| Formula | Case | Theory | Remark | Result |
|---|---|---|---|---|
| SiClN(CH$_{3}$)$_{2}$(ads) on CoSi(100) with Co/Si termination | - | rev-vdW-DF2 | - | shortest N–Si bond length between adsorbate and surface 1.97 Å; shortest Si–Co bond length between adsorbate and surface 2.16 Å; nearest-neighbour distance from adsorbate Si to surface Si 2.47 Å; adsorbate C–N bond length 1.48 Å; adsorbate N–Si bond length 1.90 Å; adsorbate Si–Cl bond length 2.10 Å |
| GaF$_{2}$ + H⁺ dissociation channel of the isolated, rearranged GaHF$_{2}$⁺ ion | - | ωB97M-V//ωB97X-D3(BJ) | not checked against measurements | 0 K dissociation energy 6.75 eV |
| c-BN | tungsten substituting for boron, uncharged, spin magnetic moment 1 μ$_{B}$ | PBEsol (partly with r²SCAN force constants) + T-matrix and Boltzmann transport | the same calculation in r2SCAN missed its lab check; leaves out scattering by the defect's spin or reorientation; from a small supercell, whose images affect the defect strongly; the force constants are rough; sensitive to a small gap between the defect's levels | lattice thermal conductivity κ$_{L}$ (300 K, 1e17 defects/cm³) 863 W/m·K; lattice thermal conductivity (LTC) with 1 × 10^18 defects/cm^3 at T = 300 K 827 W/m·K; κ$_{ph}$ (T = 300 K, n$_{def}$ = 1 × 10¹⁹ cm⁻³) 644 W/m·K; κ$_{L}$ at 300 K with 1 × 10²⁰ defects/cm³ 264 W/m·K; k$_{L}$ (300 K, defect conc. 1e21 cm⁻³) 54.2 W/m·K |
| amorphous InGaZnO$_{4}$ | Ga atom (bonded to 4 O; 2.47 Å from the defect) at interstitial H (charge +1; as a hydroxyl; nearest metals In at 2.5 Å, Ga at 2.5 Å, Zn at 2.5 Å, In at 2.5 Å and In at 3.0 Å) | HSE06 on r²SCAN geometries | such values missed their lab check; a learned potential made the glass | C_Q(⁷¹Ga) 28.0 MHz |